DFT results

[B3LYP-D4/C-PCM] second transition state in the aqueous oxidation of the Si-Si bond of Si(OH)F2-SiH3 (a cluster model of silicon) by H2O2, 3 further explicit waters, etchant at 1 mol/L, multistep oxidation; at this point: Si-O forms, Si-Si breaks, O-O breaks and H transfer: length of the Si–Si bond to the leaving group = 2.442 Å, magnitude of the imaginary frequency ν‡ = 354 1/cm
[B3LYP-D4/C-PCM] the first transition state in the aqueous cleavage of the Si-Si bond of SiF-Si across the dimer of a nine-atom cage cut from Si(100) and capped with H (a cluster model of silicon) by water, 3 further explicit waters, in pure water, direct path with no adduct; at this point: Si-O forms, Si-Si breaks and H transfer: length of the Si–Si bond to the leaving group = 3.553 Å, magnitude of the imaginary frequency ν‡ = 108 1/cm, Si···O distance for the bond being formed = 1.678 Å, angle of the bond being formed to the leaving-group bond = 88 °
[B3LYP-D4/C-PCM] second transition state in the aqueous cleavage of the Si-Si bond of SiH(NH2)2-SiH3 (a cluster model of silicon-rich nitride) by OH⁻, 3 further explicit waters, etchant at 1 mol/L, associative path; at this point: Si-Si breaks: length of the Si–Si bond to the leaving group = 3.112 Å, magnitude of the imaginary frequency ν‡ = 120 1/cm
[ωB97X-D3(BJ)] gas-phase oxidative addition RhCp + Si2H6 → Rh(SiH3)2Cp: product Si-Si distance (bond broken in the reaction) = 2.91 Å, MBO of the cleaved Si–Si bond in the product = 0.20, Rh-Si distance (shorter new bond in the product) = 2.31 Å, Rh-Si Mayer bond order (shorter new bond in the product) = 0.87, Rh-Si distance (longer new bond in the product) = 2.32 Å, Rh-Si Mayer bond order (longer new bond in the product) = 0.87